Formula & Space group & System & Method & Result \\
\hline
niobium ditelluride & P6$_{3}$/mmc & - & r²SCAN+D4 & compression modulus 27 GPa \\
Na$_{7}$Ca$_{2}$Pd & P4/nmm & - & r²SCAN & width of the transparency window above the lowest plasmon 0.05 eV; hyperbolic window width ΔE 0.00 eV; chroma √(a*² + b*²) 6; L* value 95; a* (CIE 1976 L*a*b*) -1; CIELAB yellow-blue coordinate b* 6 \\
LaGaN$_{2}$ & I-42d & - & r²SCAN with the gap of HSE06, with independent particles & n$_{max}$ at 532 nm 2.86 \\
BeSi$_{2}$CN$_{2}$ & I-4m2 & (100) face & r²SCAN+rVV10 & E$_{surf}$ 3.23 J m⁻² \\